| compound | system | method | result |
|---|---|---|---|
| fourth transition state in the aqueous cleavage of the Si-C bond of SiF3-CH2SiH3 (a cluster model of SiC or SiCO) by NH2O⁻ | 3 further explicit waters, etchant at 1 mol/L, associative path; at this point: H transfer | B3LYP-D4/C-PCM | Si-C distance (bond to the leaving group) 1.933 Å; magnitude of the imaginary frequency 156 cm-1 |
| the second intermediate in the aqueous cleavage of the Si-C bond of SiF3-C2H5 (a cluster model of a low-k film, as made or after a plasma) by HF2⁻ | 3 further explicit waters, etchant at 1 mol/L, associative path; at this point: adduct | B3LYP-D4/C-PCM | Si-C distance (bond to the leaving group) 1.918 Å |
| the second transition state in the aqueous oxidation of the Si-C bond of SiF3-CH2SiH3 (a cluster model of SiC or SiCO) by H2O2 with F⁻ | 3 further explicit waters, etchant at 1 mol/L, its parts already together, multistep oxidation; at this point: Si-O forms and 2 H transfers | B3LYP-D4/C-PCM | Si-C distance (bond to the leaving group) 1.922 Å; magnitude of the imaginary frequency 641 cm-1; Si-O distance (forming bond) 1.880 Å; angle between the forming bond and the bond to the leaving group 87 degrees |
| second transition state in the aqueous cleavage of the Si-C bond of Si(OH)F2-CH2SiH3 (a cluster model of SiC or SiCO) by H3PO4 | 3 further explicit waters, etchant at 1 mol/L, associative path; at this point: Si-C breaks and 2 H transfers | B3LYP-D4/C-PCM | Si-C distance (bond to the leaving group) 1.982 Å; magnitude of the imaginary frequency 1233 cm-1 |